First-principles data

Task: estimate the DFT (PBEsol) result for the (101̄0) face of Al₃PAs₂ (P6₃mc) (10.3 Å thick).
Answer: ionisation energy 5.40 eV

Task: estimate the MS2 result for a slab model of the (112̄0) surface of LiBr (roughly 8 Å in thickness, outermost Br sites occupied by F).
Answer: ionisation energy 6.60 eV